DFT results

According to r2SCAN, CmPt₂Sn [P6₃/mmc, #194] has a DOS at E_F of 0.45 per eV per atom. At the r2SCAN level, MnIr2 [Cm] shows a free-carrier plasma frequency of 3.51 eV, a square root of the mean-square Fermi velocity of 3.24 ×10⁵ m/s, a ρλ of 14.6 ×10⁻¹⁶ Ω m², a plasma frequency along the direction where it is lowest of 2.06 eV, a largest principal value of ω_p of 4.57 eV and a ρ_0λ along the best axis of 9.81 ×10⁻¹⁶ Ω m². At the r2SCAN level, lanthanum iridium tin antimonide (LaIr₂SnSb) [P4/nmm, #129] shows a ΔE_f of -0.7 eV atom⁻¹. At the r2SCAN level, the Rh-Cu compound Rh₃Cu [I4/mmm, #139] shows a bulk modulus K of 249 GPa.